Computed values

When HfZr2CN2 (space group Cmcm, No. 63) is calculated with DFT-PBE, the energy of mixing ΔE_mix (reference states: Zr3CN2 and Hf3CN2, both in space group I4/mmm) is 5.791 meV per atom.